Simulation summary

cesium oxide (Cs7O) [P-6m2], structure optimized with r2SCAN by LAK + Boltzmann transport with a constant mean free path (remark: the same calculation in r2SCAN missed its lab check) → ordinary low-field Hall coefficient RH for B ∥ a at 295 K (negative for electrons) -21.3 ×10⁻¹⁰ m³/C, 295 K low-field ordinary Hall coefficient (B along c, electrons negative, holes positive) -0.277 ×10⁻¹⁰ m³/C, directional mean of the ordinary Hall coefficient for ωcτ ≪ 1 at 295 K (RH < 0 for electrons) -14.3 ×10⁻¹⁰ m³/C
TiAl (titanium aluminide) [P4/mmm], free-standing (111) slab, 0.92 nm thick,, 4 atomic layers thick, indices refer to the four-atom unit cell by DFT-r2SCAN (remark: this method missed its lab check on elements' work functions; magnetic here, unlike the bulk, perhaps spuriously) → electron work function 4.33 eV
non-crystalline Al2O3 with an areal fluorine density of 7.2 atoms nm⁻², reaction Ru(tmm)(CO)3 → Ru(tmm)(CO)2* + CO (Ru(tmm)(CO)3 = tricarbonyl(trimethylenemethane)ruthenium), supercell area of 1.11 nm² by r²SCAN+rVV10 (remark: one patch of a glass that a learned potential made; the slab has a lower form) → Ru–F separation at the saddle point for the bond that forms 2.67 Å, dTS(Ru–C) of the bond cleaved in the reaction 2.69 Å, lower bound on the magnitude of the imaginary vibrational frequency at the transition state 123 1/cm, zero-point energy correction to the transition-state energy relative to the separated reactants -0.01 eV
wurtzite-structure Al0.67Sc0.33N with 16.7% of its cation sites occupied by Lu, relaxed lattice parameters and positions (zero stress), one Al24Sc16Lu8N48 SQS, no configurational averaging by DFT (LDA) (remark: the same calculation in r2SCAN+rVV10 missed its lab check) → basal-plane high-frequency permittivity ε∞,11, 3 ∥ c 5.86, optical dielectric constant along the c-axis 6.23
B substituting for Si at the coincidence interface of Si-terminated CoSi2(111) with Si-terminated 3C-SiC(111), substituting on the most open Si site, one solute atom per 1.10 nm², matched at 9:13 surface cells, rotated by 13.9°, SiC strained by 1.5% and 1.5% by DFT-r2SCAN (remark: not checked against measurements; an idealized interface, with no sites tried inside the SiC) → solute segregation energy, referenced to a substitutional site in bulk CoSi2 (negative values favour segregation) -0.68 eV
clean (111) surface of platinum, O atom (bonded to 3 Pt of the surface) of the adsorbed product of the step RuO4 → RuO3* + O*, 0.94 nm⁻² coverage by r²SCAN ΔSCF on r²SCAN+rVV10 geometries (remark: not checked against measurements; the program warned about the relaxation's electronic state; the product may have lower forms) → O 1s binding energy shift relative to O bonded to Ru in gas-phase RuO4 (work function of the adsorbate-free surface added) -3.63 eV, initial-state O 1s chemical shift referenced to Ru-bonded O in the free RuO4 molecule, after adding the surface's pre-adsorption work function 0.11 eV, O 1s core-level shift minus its initial-state part, both relative to O bonded to Ru in gas-phase RuO4 and with the adsorbate-free surface work function added -3.74 eV
Pca2_1 Hf0.5Zr0.5O2(111) ferroelectric capacitor with Ir(111) electrodes under short-circuit boundary conditions, 6 cation layers thick, ordered alloy, fcc Ir strained to match the film, abrupt interfaces, single domain, polarization relative to cubic fluorite by r²SCAN+rVV10 (remark: not checked against measurements) → zero-field Pz of the mid-film structure (cubic fluorite reference) 33.8 μC/cm², dielectric displacement at the film centre 34.3 μC/cm², strain normal to the interface at the film's mid-thickness, taking bulk with the same in-plane lattice as zero 0.0 %, avg. out-of-plane polar cation–anion offset (bulk) 0.17 Å
non-crystalline ZrSiO4, reaction Zr-O + H2O → Zr-OH + H-O of one molecule with one Zr-O bond, single typical site: bond length 2.12 Å, Zr under attack with 7 O neighbors, departing O with 3 Zr neighbors and angles to the bond of 109° and 132° by PBE0-D3(BJ) on r²SCAN+rVV10 geometries (remark: a learned potential made the glass; the attacked bond doesn't fully break) → calculated electronic gap of the cell at k = 0 in the transition state (TS) 6.07 eV, calculated Γ-point electronic gap of the cell in the reaction's final state 6.12 eV
α-cristobalite SiO2(101) with a single-silanol density of 4.9 × 10^14 cm⁻², etch step (*O)3SiF + H2O(g) → (*O)2SiF(OH) + *OH (H2O breaking the Si-O back bond), cell area 1.63 nm² by ωB97M-V//r²SCAN+rVV10 (remark: r2SCAN+rVV10 missed its lab check on barriers; a higher saddle may lie on the way) → intrinsic barrier from the adsorbed state 1.77 eV, apparent activation barrier relative to the separated reactants 1.14 eV, activation energy of the reverse reaction 0.69 eV
(110) surface of silicon with every outermost atom terminated by a single hydrogen atom, etch step (*Si)(*SiH)2SiCl + H2O(g) → (*Si)(*SiH)SiCl(OH) + *SiH2 (H2O breaking the Si-Si chain bond), in-plane cell area of 1.25 nm² by transition-state theory on HSE06-D3(BJ)//r²SCAN+rVV10 with a CCSD(T) cluster correction (remark: r2SCAN+rVV10 missed its lab check on barriers) → log₁₀[r(1 Torr, 25 °C)/s⁻¹] for reaction from the gas phase (r per free site) -40.7, log₁₀[r(1 Torr, 250 °C)/s⁻¹] for reaction from the gas phase (r per free site) -22.2, log₁₀[r(1 Torr, 600 °C)/s⁻¹] for reaction from the gas phase (r per free site) -12.1, log10 of the rate constant in s⁻¹ for reaction from the adsorbed state at 25 °C -34.5
low-density amorphous InGaZnO4 (4.75 g/cm³), Ga atom (bonded to 4 O; 3.01 Å from the defect) at an O vacancy (charge +2; the missing O was bonded to 1 In and 2 Ga; nearest metals In at 2.0 Å, Ga at 2.7 Å, Ga at 3.0 Å, Ga at 3.2 Å and Ga at 3.7 Å) by LAK on r²SCAN geometries (remark: such values missed their lab check; a learned potential made the glass; includes a lasting rearrangement of the glass) → C_Q(⁷¹Ga) 27.8 MHz
amorphous In-Ga-Zn-O (In:Ga:Zn = 1:2:1), O vacancy (charge +1; the missing O was bonded to 2 Ga and 1 Zn; nearest metals Zn at 1.8 Å, Ga at 1.9 Å, Ga at 2.3 Å, Ga at 2.9 Å and Ga at 3.6 Å) by LAK on r²SCAN geometries (remark: not checked against measurements; a learned potential made the glass; this form is never the stable one in HSE06) → standard deviation of the full EPR spectrum due to In, Ga and H hyperfine splittings 79.9 mT, rms width of the whole ESR spectrum from In, Ga and H hyperfine coupling with the dominant nucleus omitted 14.3 mT, normalized participation ratio of the spin density (~170-atom cell) 0.039
gas-phase ion-pair formation e⁻ + ZrCl2(NEtMe) → ZrCl2⁻ + NEtMe⁺ (rearranged) + e⁻ by B2GP-PLYP-D3(BJ)//ωB97X-D3(BJ) (remark: not checked against measurements) → thermodynamic threshold (T = 0 K) 7.92 eV
Hf(NMe2)4 adsorbed on hydroxylated monoclinic HfO2(001), with 7.6 bridging OH per nm², non-dissociative adsorption, θ = 0.95 nm⁻² by r²SCAN+rVV10 (remark: at best metastable, as a reacted form is lower in r2SCAN+rVV10) → slab deformation energy 1.58 eV, E(adsorbate in adsorbed geometry) − E(relaxed free adsorbate) 2.75 eV, interaction energy of the deformed adsorbate and surface -6.72 eV, nonlocal dispersion component of E_ads -1.23 eV
a 4-atom Ti cluster on bare MgO(100), unreacted with the surface by DFT-PBEsol (remark: the same calculation in r2SCAN+rVV10 missed its lab check) → energy of the heaped or upright form less the flat-lying form 1.32 eV
amorphous TiO2 with 4.1 OH per nm², reaction O-H* + MoOF4 → O-MoOF3* + HF, 1.46 nm² cell, gas at 10 Pa by transition-state theory on rev-vdW-DF2//r²SCAN+rVV10 (remark: this method missed its lab check on sticking probabilities; one patch of a glass that a learned potential made) → base-10 logarithm of the per-site net rate in s⁻¹ at 150 °C, assuming no competing reactions 4.2, base-10 logarithm of the per-site net rate in s⁻¹ at 250 °C, assuming no competing reactions 3.7, base-10 logarithm of the per-site net rate in s⁻¹ at 350 °C, assuming no competing reactions 3.0, base-10 logarithm of the per-site net rate in s⁻¹ at 450 °C, assuming no competing reactions 2.5
gaseous Mo(CO)5(PMe3), name: pentacarbonyl(trimethylphosphine)molybdenum by r²SCAN-D4//ωB97X-D3(BJ) (remark: not checked against measurements; more diffuse functions might bind the anion more; the ion is at best metastable; a dipole-bound anion wouldn't show in this basis) → adiabatic electron affinity (AEA) 0.45 eV
wurtzite GaN with Sc on 8.33% of the cation sites, (0001) film at -1% biaxial strain, one quasi-random Ga44Sc4N48 cell by r²SCAN+rVV10 (remark: not checked against measurements) → low-frequency dielectric constant for E ⊥ c, clamped cell 9.60, static dielectric tensor component ε33 at fixed strain 10.88
RhAl (rhodium aluminide) [Pm-3m], free-standing (110) slab, 0.63 nm thick,, 3 layers of atoms, upper face decorated with ordered chlorine adatoms at an areal density of 8 nm⁻² by DFT-r2SCAN → adsorption height of Cl relative to the highest film atom 1.77 Å, minimum distance between adsorbed Cl and its nearest Al neighbor 2.44 Å, minimum distance between adsorbed Cl and its nearest Rh neighbor 2.50 Å, shortest distance from adsorbed Cl to Cl 2.98 Å
Mo (molybdenum) [Im-3m], free-standing (110) slab, 0.67 nm thick,, 3 layers of atoms, upper face decorated with ordered nitrogen adatoms at an areal density of 7.1 nm⁻² by RPBE on rescaled r²SCAN geometries (remark: not checked against measurements) → surface binding energy per adsorbed N atom with respect to ½ N2 (negative if favourable, not ZPE-corrected) -1.30 eV
non-crystalline In-Zn oxide of metal composition In:Zn = 2:1, H on metal at an O vacancy holding one H (charge -1; with two electrons trapped on metals) by HSE06 on r²SCAN geometries (remark: such values missed their lab check, which had only other elements; a learned potential made the glass; most sites may ionize in a larger cell; some sites aren't minima in HSE06; most sites include a lasting rearrangement of the glass; most sites are probably less stable than at charge +1) → arithmetic mean of the ²H C_Q magnitudes at 4 sites 0.058 MHz, smallest absolute ²H quadrupole coupling constant C_Q among 4 sites 0.054 MHz, upper end of the range of ²H C_Q magnitudes at 4 sites 0.063 MHz, 1σ variation over 4 sites in the unsigned ²H NMR quadrupolar coupling C_Q 0.004 MHz
clean NiSi(010) (Pnma setting, b the shortest axis), surface Ni atom (bonded to 4 Si, and to Cl of the adsorbate; 0.2 Å above the adsorbate-free surface's top heavy atom) beside reacted SiHCl3 (split into Cl2HSi (on Ni and Si) and Cl (on Si)), 0.89 nm⁻² coverage by RPBE ΔSCF on r²SCAN+rVV10 geometries (remark: its lab check passed, but had no case like this; the thin slab distorts; the surface is metastable, as it has a lower form; its calibration, in a metal, may not carry over; other products may be lower) → Ni 2p3/2 BE (vs. EF, one-point calibration to experiment) 852.79 eV
bilayer of WSSe (Se-W-S from the bottom) on MoSSe (Se-Mo-S from the bottom) in AbA BcB stacking, anion positions in capital letters, lowest plane first, strained to remove the lattice mismatch by HSE06-D3(BJ) on r²SCAN+rVV10 geometries (remark: not checked against measurements) → dipole potential step (upper vacuum relative to lower vacuum) -1488.2 mV
TiN (titanium mononitride) [Fm-3m], B bound to the N vacancy, 6-fold Ti-coordinated B, relative to the defect-free host, chemical potentials of α-rhombohedral B and pure N by r²SCAN+rVV10 on rescaled r²SCAN geometries (remark: not checked against measurements) → heat of solution without zero-point correction 2.73 eV